Simulation summary

formula, symmetry, theory, result
Sr3Ga2O6, No. 139, r2SCAN meta-GGA, ion-clamped dielectric constant 3.80; min ω_opt(Γ) 86 cm-1; max. Gamma-point phonon frequency (incl. LO/TO splitting) 692 cm-1
Ge3SiO8, P3221, r2SCANh, theoretical energy gap 5.66 eV
Sc6Ni16Si7, No. 225, r2SCAN meta-GGA, G 92 GPa; elastic modulus 235 GPa
CaBi2Ta2O9, Cmc21, "AMSET without the carriers' screening of phonons (r2SCAN's bands fitted to HSE06's, with spin-orbit coupling)", "p-type carrier mobility at 600 K computed with AMSET 0.0 cm²/Vs; (S²σ)_max for hole doping (AMSET, T = 600 K) 2.1 μW/(cm K²); p-type Seebeck coefficient S (10¹⁹ cm⁻³, 600 K, AMSET) 581 uV/K; figure of merit zT at 600 K and optimal hole doping, using an assumed value of κ_l 0.12; AMSET hole mobility along the second-best axis at 600 K 0.0 cm²/Vs; polar optical phonon scattering rate of holes in the pure crystal at 600 K 624.7 per ps"